{"formula": "GaInPSb", "sg": "P3m1", "case": "As at the P position, 1 in every 9, with +2% equibiaxial strain parallel to (0001) in the ordered crystal's frame", "xc": "DFT (PBE)", "density of states within about 0.4 eV of the Fermi energy [states/eV per atom]": 0.162}
{"formula": "WC-type WN", "case": "Mo at the W position, doped with 25% molybdenum", "xc": "DFT (PBEsol)", "density of states within about 0.4 eV of the Fermi energy [states/eV per atom]": 0.502}
{"formula": "Mn", "sg": "Fm-3m", "xc": "AM05", "remark": "doubtful", "density of states within about 0.4 eV of the Fermi energy [states/eV per atom]": 1.412}
{"formula": "MgCu2-type Mo2Hf", "case": "Sc at the Hf position, doped with 12.5% scandium", "xc": "WC", "density of states within about 0.4 eV of the Fermi energy [states/eV per atom]": 0.635}
{"formula": "Ti2SSe3", "sg": "P3m1", "xc": "r2SCAN+D3(BJ)", "density of states within about 0.4 eV of the Fermi energy [states/eV per atom]": 0.212}
{"formula": "TaWMoP3", "sg": "Amm2", "case": "neutral P vacancy (next to 2 Mo and 4 Ta), 30-atom cell", "xc": "vdW-DF-cx", "density of states within about 0.4 eV of the Fermi energy [states/eV per atom]": 0.453}
{"formula": "RuIn2", "sg": "Fddd", "case": "neutral In vacancy, 24-atom cell", "xc": "DFT (r2SCAN)", "density of states within about 0.4 eV of the Fermi energy [states/eV per atom]": 0.710}
{"formula": "AlNb2TaCN3", "sg": "Pmm2", "xc": "DFT (PBEsol)", "density of states within about 0.4 eV of the Fermi energy [states/eV per atom]": 0.338}